- amorphous gallium zinc oxide with an atomic Ga:Zn ratio of 1:5, Zn atom (neighbours O at 1.90, 1.92, 1.92 and 2.03 Å; nearest metal Zn at 2.88 Å; 2.3 Å from the defect) at interstitial H (charge +1; as a hydroxyl; nearest metals Zn at 2.3 Å, Zn at 2.3 Å, Zn at 2.4 Å, Zn at 2.6 Å and Zn at 2.9 Å): HSE06 on r2SCAN geometries (remark: such values missed their lab check; a learned potential made the glass) C_Q (e²qQ/h) of ⁶⁷Zn 23.1 MHz, quadrupolar asymmetry 0.54
- In-Ga-Zn oxide (amorphous, 1:2:1 metal atomic ratio), O atom (bonded to 3 Ga; 2.21 Å from the defect) at interstitial H (charge -1; as a hydroxyl; nearest metals In at 2.7 Å, In at 2.9 Å, Ga at 3.1 Å, Ga at 3.2 Å and In at 3.2 Å): LAK on r2SCAN geometries (remark: such values missed their lab check; a learned potential made the glass; metals trap two of the electrons, and in HSE06 such forms are almost never as stable as charge +1; includes a lasting rearrangement of the glass) ¹⁷O QCC (C_Q) 4.53 MHz
- fifth intermediate in the aqueous cleavage of the Si-O bond of Si(NH2)2(OH)-OSiH3 (a cluster model of silicon oxynitride) by water (helped by NH3), 3 further explicit waters, etchant at 1 mol/L, associative path; at this point: adduct: ωB97M-V/SMD//B3LYP-D4 Wiberg bond index of the Si–O bond to the leaving group 0.56, IAO charge on the central Si atom 1.78 e, IAO partial charge of the leaving oxygen atom -1.03 e
- Ti2AlN (space group P63/mmc), Li migration by the vacancy mechanism, on Al's site, paired with a vacancy of Al: DFT (r2SCAN) m_Li, lowest-energy state 0 Bohr magnetons, relaxation volume in the lowest-energy state 2.8 Å^3, shortest Li-Ti distance in the lowest-energy state 2.85 Å, shortest Li-Al distance in the lowest-energy state 2.92 Å